crystal  space group  case  method  remark  Co vacancy migration barrier along the lowest-energy path [eV]
Co2Pt3  R-3m  ion: Co, by: vacancy, directions: 1  r2SCAN (on a learned potential's structures, which DFT didn't relax again where its forces were small, with any size correction from that potential's own relaxations)  here with no correction for the supercell's size  0.64